Computed values

formula, symmetry, case, functional, remark, electron affinity χ [eV]
Cl6LuY, -, free-standing 2D crystal, HSE03, -, 2.77
Janus SnSSe, P3m1, "sheet, 3 layers", HSE06@PBE, doubtful, 4.85
trigonal CaH2O2, "P-3m1, trigonal", "free-standing 2D crystal, 2 monolayers", PBE+D3(BJ), -, 1.09
CrSiTe3, R-3, "sheet, 1 layer", LDA, -, 4.81
BiSb3Te6, Pm, "sheet, 1 layer", HSE06+D3(BJ), -, 4.15
trigonal MgS2Se2Zn3, "P3m1, trigonal", "(11-20) face, 10.0 Å thick film", PW91, -, 3.79
O2Zr, -, "film with its surfaces parallel to the (010) planes, ~8 Å thick, outermost Zr replaced by W", PBEsol, -, 4.13
orthorhombic MoTe4W, "Pmma, orthorhombic", "free-standing 2D crystal, 1 layer thick", rev-vdW-DF2, -, 3.89